DFT results

* gaseous Pt(CO)2(NMe3)⁺, doublet, cation of: dicarbonyl(trimethylamine)platinum: ωB97X-D3(BJ) shortest centre–ligand Pt–C bond distance 1.932 Å, longest Pt–C distance from the central atom to a ligand 1.988 Å, R_Pt–N 2.124 Å, angle between two Pt–C bonds 99 deg, smallest carbon–platinum–nitrogen angle 98 deg, widest angle at platinum between Pt–C and Pt–N bonds 163 deg
* gaseous PtMe2(PMe3), name: dimethyl(trimethylphosphine)platinum: ωB97X-D3(BJ) shortest centre–ligand Pt–C bond distance 2.005 Å, longest Pt–C distance from the central atom to a ligand 2.057 Å, R_Pt–P 2.283 Å, angle between two Pt–C bonds 91 deg, smallest carbon–platinum–phosphorus angle 91 deg, widest angle at platinum between Pt–C and Pt–P bonds 178 deg